Simulation summary

Li on Zn's site next to S on O's site in wurtzite ZnO in P63mc was studied in HSE (remark: Li_Zn–S_O(+3) has rearranged away from the named sites; Li_Zn–S_O(+3) may not be converged), where its metastable trap level Et − Ev (4+/3+) equals 0.18 eV, its metastable trap depth Ec − Et (4+/3+) equals 2.35 eV, its metastable trap level Et − Ev (3+/2+) equals 1.12 eV and its metastable trap depth Ec − Et (3+/2+) equals 1.41 eV.

A pair made of a Zr substitutional on Hf and a Sn substitutional on Hf in m-HfO2 was studied in HSE, where its metastable acceptor ionization energy (0/-) equals 4.74 eV, its metastable trap depth Ec − Et (0/-) equals 0.94 eV, its metastable trap level Et − Ev (-/2-) equals 4.28 eV and its metastable trap depth Ec − Et (-/2-) equals 1.40 eV.

Sc on Zr's site next to interstitial F in monoclinic ZrO2 in P21/c was studied in HSE (remark: Sc_Zr–F_i can rearrange into a lower defect), where its metastable trap level Et − Ev (-/2-) equals 1.46 eV and its metastable trap depth Ec − Et (-/2-) equals 3.75 eV.

Within r²SCAN, a pair made of a Zn substitutional on In and a C substitutional on P in InP is found to have a metastable trap level Et − Ev (+/0) of -0.19 eV.

Within HSE, N on P's site next to Te on P's site in zinc-blende GaP in F-43m (remark: the host may rearrange around N_P–Te_P(-1)) is found to have a metastable acceptor ionization energy (0/-) of 1.83 eV and a metastable trap depth Ec − Et (0/-) of 0.41 eV.

Within HSE, a pair made of H in an interstitial position and a Mg substitutional on Ti in rutile TiO2 in P42/mnm, No. 136 (remark: sensitive to the host's soft mode) is found to have a metastable acceptor ionization energy (0/-) of 0.28 eV and a metastable trap depth Ec − Et (0/-) of 3.10 eV.

An O-site vacancy in ZnGaInO4 in P2/m, No. 10 (long-range-ordered alloy) was studied in HSE, where its metastable trap level Et − Ev (2+/+) equals 2.71 eV, its metastable trap depth Ec − Et (2+/+) equals 0.27 eV, its metastable trap level Et − Ev (+/0) equals 2.34 eV and its metastable donor ionization energy (+/0) equals 0.64 eV.

A pair made of an As-site vacancy and a Cu substitutional on Ga in GaAs was studied in HSE, where its metastable trap level Et − Ev (+/0) equals 0.75 eV, its metastable donor ionization energy (+/0) equals 0.60 eV, its metastable acceptor ionization energy (0/-) equals 0.30 eV, its metastable trap depth Ec − Et (0/-) equals 1.05 eV, its metastable trap level Et − Ev (-/2-) equals 1.34 eV and its metastable trap depth Ec − Et (-/2-) equals 0.01 eV.

Within HSE, a pair made of a F substitutional on O and a Cl substitutional on O in alpha-Al2O3 in R-3c, No. 167 is found to have a metastable trap level Et − Ev (-/2-) of 7.41 eV and a metastable trap depth Ec − Et (-/2-) of 0.70 eV.

Within r²SCAN, a pair made of a S substitutional on N and an O substitutional on N in GaN is found to have a metastable trap level Et − Ev (+/0) of 2.38 eV.

A pair made of an Y-site vacancy and a Zr substitutional on Y in C-type Y2O3 was studied in r²SCAN (remark: the host may rearrange around Zr_Y–v_Y(+1)), where its metastable trap level Et − Ev (+/0) equals 1.03 eV.

Within HSE, a pair made of an Y substitutional on Hf and a Ta substitutional on Hf in ordered Hf0.5Zr0.5O2 in Pc, No. 7 (long-range-ordered alloy) is found to have a metastable trap level Et − Ev (-/2-) of 5.24 eV, a metastable trap depth Ec − Et (-/2-) of 0.34 eV, a metastable trap level Et − Ev (2-/3-) of 5.30 eV and a metastable trap depth Ec − Et (2-/3-) of 0.29 eV.